Simulation summary

* reaction Ru(PhEt)(chd)(g) → Ru(s) + 5/6 cyclo[C(CHCH2)CHCHCHCHCH](g) + C6H6(g) + 4/3 CH4(g), PhEt: ethylbenzene, chd: 1,3-cyclohexadiene: optB88-vdW//rev-vdW-DF2 (remark: this method missed its lab check, putting depositions too far uphill) ΔE$_{rxn}$ (electronic) -1.21 eV, reaction free energy at 200 °C with each gas at 1 bar -3.02 eV, reaction free energy at 300 °C with each gas at 1 bar -3.36 eV, reaction free energy at 400 °C with each gas at 1 bar -3.71 eV
* GeSi3 (P-4m2), Sc on Ge's site, an ordered alloy, with the pure elements as reservoirs: r2SCAN with HSE06 band edges (remark: not checked against measurements) formation energy (E$_{F}$ = E$_{g}$/2) 2.05 eV, most stable charge state with the Fermi level at midgap -1 e
* gaseous IrOF2, name: difluorooxoiridium: ωB97M-V//ωB97X-D3(BJ) cation energy change on optimisation from the neutral molecule's geometry -0.39 eV, E(anion//anion) − E(anion//neutral) -0.95 eV
* O diffusion in the Rh bulk: rev-vdW-DF2 (remark: the same calculation in r2SCAN missed its lab check) energy penalty for substitutional occupancy by O relative to its most stable state there 0.27 eV, interstitial oxygen energy relative to the most stable oxygen state there 0.00 eV
* bare W(110), reaction MoF6 → MoF5* + F* at a full inhibitor layer of acetylacetone (enol) (bound by Hacac → C5H7O2* + ½ H2; 2.7 per nm²), 1.48 nm² cell: r2SCAN+rVV10 (remark: not checked against measurements; the inhibitors move aside, over an unknown barrier; the top may be a constrained point on the way into the layer) transition-state level, with the zero of energy at the separated reactants -0.64 eV, change in transition-state energy due to the inhibitor (inhibited − uninhibited, most favorable site on each) 2.60 eV
* an O vacancy near the interface of amorphous HfO2 on amorphous In3GaZn2O8, 3.4 Å into the amorphous HfO2 from interface 1, at a site bonded to 3 Hf: DFT-HSE06 (remark: one site in one model; one charge is only metastable; not converged with the cell's size; this method missed its lab check) E$_{t}$ − E$_{v}$ (+1/0), a-In$_{3}$GaZn$_{2}$O$_{8}$ 3.20 eV, CTL (+1/0) depth below the a-In$_{3}$GaZn$_{2}$O$_{8}$ CBM -0.94 eV, E$_{t}$ − E$_{v}$ (+1/0), a-HfO$_{2}$ 3.65 eV, CTL (+1/0) depth below the a-HfO$_{2}$ CBM 1.90 eV
* otherwise Cl-covered Ge(001)-2×1, reaction H* + H* → H2(g) (recombinative desorption) at the two atoms of one dimer (Ge-H and Sn-H), 2.56 nm² cell: RPBE//r2SCAN+rVV10 (remark: not checked against measurements; the surface rearranged as it relaxed) reaction energy with products at infinite separation 0.39 eV, ΔE(ads. products), pre-desorption reaction energy 0.42 eV, desorption energy of the gaseous product -0.03 eV
* gaseous ScCp2Cl, 10 Pa in 100 Pa of N2: unimolecular rate theory on PBE0-D3(BJ) (remark: the same calculation in ωB97M-V missed its lab check on main-group rates; faster routes may be missing) upper bound on the total one-step unimolecular decomposition rate constant, as log10(k/s⁻¹), at 100 °C -38.2, upper bound on the total one-step unimolecular decomposition rate constant, as log10(k/s⁻¹), at 200 °C -24.1, upper bound on the total one-step unimolecular decomposition rate constant, as log10(k/s⁻¹), at 300 °C -15.6, upper bound on the total one-step unimolecular decomposition rate constant, as log10(k/s⁻¹), at 400 °C -10.2, lower bound on decomposition temperature T$_{dec}$, defined by a total one-step unimolecular rate of 0.01 s⁻¹ 650 °C
* fluorinated β-Ga2O3(010), with 2.9 terminal F and 8.7 bridging F per nm², etch step *GaF2 + HCl(g) → *GaF2-Cl + H (on 1 F) (HCl splitting its H-Cl bond), at a site with one Ga that starts bonded to F at 1.75, F at 1.99, O at 1.87, O at 1.87 and O at 2.05 Å, 1.37 nm² cell: r2SCAN+rVV10 (remark: the surface is metastable, as it has a lower form) slab HOMO energy vs. vacuum before the reaction step -8.95 eV, vacuum-aligned LUMO level of the starting slab -5.68 eV
* RuSi (Pm-3m), F migration by the interstitial mechanism: r2SCAN + harmonic transition-state theory (remark: not checked against measurements; most of the impurity would be trapped at vacancies, so a measured diffusivity would be lower) log10 of the diffusion coefficient in m²/s at 100 °C -16.8, log10 of the diffusion coefficient in m²/s at 400 °C -12.3, log10 of the diffusion coefficient in m²/s at 800 °C -10.2, diffusion E$_{a}$ (local Arrhenius slope, 400 °C) 0.75 eV, log₁₀[D₀/(m² s⁻¹)] at 400 °C -6.7
* Si(100)-(2×1), with one OH and one H on each dimer, and every OH on the same side of the row, reaction O-H* + SiH(NMe2)3 → O-SiH(NMe2)2* + HNMe2 (first ligand exchange), 1.18 nm² cell: HSE06-D3(BJ)//r2SCAN+rVV10 (remark: its k-points omit Γ, so the gap may be too wide) calculated thin-slab band gap including surface states before the reaction 1.99 eV, slab HOMO energy vs. vacuum before reaction -5.25 eV, E$_{LUMO}$ − E$_{vac}$ of the slab before reaction -3.26 eV, calculated band gap of the thin slab at the transition state (surface states included) 1.95 eV, calculated thin-slab band gap including surface states after the reaction and removal of any gaseous product 1.99 eV, highest occupied orbital energy E$_{HOMO}$ of the reacted slab (vacuum level at zero, any gaseous product desorbed) -4.79 eV
* CH$_{2}$ adsorbate on non-crystalline SiO$_{2}$ with an areal density of 4.1 OH groups per nm², not dissociated, surface concentration 0.69E14 cm-2: r2SCAN+rVV10 (remark: one small patch, and a learned potential made the glass; the surface is metastable, as it has a lower form; at best metastable, as a reacted form is lower in r2SCAN+rVV10) shortest non-bonded adsorbate H to surface O distance 2.46 Å, largest change in d(C–H) from the free to the adsorbed molecule 0.002 Å
* amorphous indium gallium zinc oxide (In:Ga:Zn = 1:2:1 in atomic ratio) with interstitial hydrogen, charge +1, H bonded to an O whose Zn neighbours lie at 1.92 and 1.99 Å, next O at 2.61 Å from the H: DFT-r2SCAN (remark: a learned potential made the glass; this method's wavenumbers just missed their lab check) ν_O-H (harmonic) 3768 cm-1, O–H bond distance 0.964 Å, Bader atomic charge of H 0.56 e
* tetragonal Ba1 Pt1 Sn3 (I4mm), r2SCAN-relaxed structure: HSE06 + Boltzmann transport with a constant mean free path (remark: not checked against measurements) [ρ(B) − ρ(0)]/ρ(0) (orbital, B ⊥ J, mean of three axes, Bλ = 100 T nm) 2.0 %, [ρ(B) − ρ(0)]/ρ(0) (orbital, B ⊥ J, mean of three axes, Bλ = 1000 T nm) 50 %, longitudinal Lorentz-force magnetoresistance Δρ/ρ$_{0}$ (three-axis mean, B × mean free path = 100 T nm) 1.0 %, longitudinal Lorentz-force magnetoresistance Δρ/ρ$_{0}$ (three-axis mean, B × mean free path = 1000 T nm) 17 %
* w-ZnO with 8.33% Al and 4.17% compensating vacancies on the cation sublattice, zero external stress, random alloy modelled by one Zn$_{42}$Al$_{4}$O$_{48}$ SQS: DFT-PBEsol (remark: not checked against measurements) basal-plane static dielectric constant at fixed strain 9.43, ε$_{33}$^S (static) 10.51
* the gas-phase dissociation Ga(NCO)3⁻ → Ga(NCO)2 + NCO⁻: ωB97M-V//ωB97X-D3(BJ) (remark: not checked against measurements) energy of dissociation at 0 K 2.82 eV
* alpha-aluminum oxide, N atom occupying an O lattice site (N$_{O}$), energetically preferred configuration in each charge state: DFT-HSE06 (remark: the supercell may bias an open shell's anisotropy; not checked against measurements) P$_{min}$ (q = 0), lowest principal value of the elastic dipole tensor P$_{ij}$ (P > 0 for expansion) -0.1 eV, intermediate eigenvalue of the elastic dipole tensor in charge state 0 (positive for lattice expansion) 5.1 eV, largest principal value of the elastic dipole tensor in charge state 0 (positive for lattice expansion) 6.4 eV
* subsurface interstitial B under the Cu(111) surface, 2.0 B atoms/nm², most stable site 2.15 to 4.3 Å deep: rev-vdW-DF2 maximum host-atom displacement 0.22 Å, deformation energy E$_{def}$ of the host lattice 0.60 eV
* the gas-phase reaction TiCp(OMe)3 + NH3 → Ti(NH2)(OMe)3 + CpH: CCSD(T)//PBE0-D3(BJ) (remark: not checked against measurements) reaction enthalpy at 298 K 70.9 kJ/mol
* gaseous Si(NMe2), name: (dimethylamido)silicon: ωB97M-V//ωB97X-D3(BJ) (remark: a ground state's spin is unsure) Si 3p character of the excess-electron orbital in the relaxed anion 82 %, N 2p character of the excess-electron orbital in the relaxed anion 10 %, excess-electron orbital weight outside the occupied free-atom shells (relaxed anion) 6 %, excess-electron orbital RMS radius (optimised anion) 2.4 Å
* amorphous In-Ga oxide (In:Ga = 1:5), O atom (bonded to 1 In and 2 Ga; 3.71 Å from the defect) at an O vacancy (charge +2; the missing O was bonded to 1 In and 3 Ga; nearest metals In at 2.0 Å, Ga at 2.2 Å, Ga at 2.4 Å, Ga at 2.8 Å and Ga at 3.3 Å): DFT-r2SCAN (remark: such values missed their lab check; a learned potential made the glass; includes a lasting rearrangement of the glass) oxygen-17 quadrupolar coupling C_Q 5.09 MHz, EFG asymmetry parameter η 0.12
* cubic Ca3 N1 Tl1 (Pm$\bar{3}$m), r2SCAN-relaxed structure: HSE06 + Boltzmann transport with a constant mean free path (remark: not checked against measurements) [ρ(B) − ρ(0)]/ρ(0) (orbital, B ⊥ J, mean of three axes, Bλ = 100 T nm) 1.3 %, [ρ(B) − ρ(0)]/ρ(0) (orbital, B ⊥ J, mean of three axes, Bλ = 1000 T nm) 27 %, longitudinal Lorentz-force magnetoresistance Δρ/ρ$_{0}$ (three-axis mean, B × mean free path = 100 T nm) 0.069 %, longitudinal Lorentz-force magnetoresistance Δρ/ρ$_{0}$ (three-axis mean, B × mean free path = 1000 T nm) 1.3 %
* gas-phase reaction Zr(MeCp)(OtBu)3 → Zr(MeCp)(OtBu)2 + OtBu: a collision-limit estimate on r2SCAN-D4//PBE0-D3(BJ) (remark: not checked against measurements) log10 of the upper limit to the high-pressure-limit rate constant (s⁻¹) at 200 °C -27.6, log10 of the upper limit to the high-pressure-limit rate constant (s⁻¹) at 300 °C -19.2, log10 of the upper limit to the high-pressure-limit rate constant (s⁻¹) at 400 °C -13.3
* pašavaite (Pd$_{3}$Pb$_{2}$Te$_{2}$), structure optimized with r2SCAN, axes chosen so that b > c > a: LAK + Boltzmann transport with a constant mean free path (remark: not checked against measurements) [ρ(B) − ρ(0)]/ρ(0) (orbital, B ⊥ J, mean of three axes, Bλ = 100 T nm) 2.1 %, [ρ(B) − ρ(0)]/ρ(0) (orbital, B ⊥ J, mean of three axes, Bλ = 1000 T nm) 60 %, longitudinal Lorentz-force magnetoresistance Δρ/ρ$_{0}$ (three-axis mean, B × mean free path = 100 T nm) 1.1 %, longitudinal Lorentz-force magnetoresistance Δρ/ρ$_{0}$ (three-axis mean, B × mean free path = 1000 T nm) 16 %